Calculated properties

trigonal CdO2Pb2S2Zn (P3m1, No. 156) was studied in HSEsol, where its calculated minimum direct band gap equals 2.753 eV.

Rh2Cu3Pt3 (C222) was studied in HISS, where its calculated band gap equals 0.00 eV.

Within PBEsol, orthorhombic LaO3V (Imma, No. 74) is found to have a magnetization M of 0.00 μB/atom.

Within r2SCAN+D3(BJ), AsI2 (P-1) is found to have a mean atomic volume of 38.7 Å³ per atom.